Computed values

formula	symmetry	case	functional	remark	magnetic moment [Bohr magnetons per atom]
orthorhombic BaVS$_3$	-	-	AM05	-	0.10
(11-20)-oriented Fe$_2$CoNi surface	R3m	4.9 Å thick film	r2SCAN+rVV10	-	2.17
(100)-oriented SrFeRhAs$_2$ surface	I-4m2	7.9 Å thick film	r²SCAN	-	0.41
(100)-oriented CaMnRhP$_2$ surface	I-4m2	3.9 Å thick film	PBEsol+SOC	-	0.73
(100)-oriented Co$_3$PdNi$_3$ surface	I4mm	5.0 Å thick film	r²SCAN	-	1.24
FeRuZn6	Cmcm	-	HSE12s	not the ground state	0.41
Pt$_2$NiCu$_3$	-	(001) thin film, thickness ≈ 11 Å, indices referred to the ordered cell, Fe substituted for the outermost Cu	GGA-PBEsol	-	0.67
(001)-oriented Fe$_6$Co surface	I4/mmm	9.8 Å thick film	GGA-PBEsol	-	2.51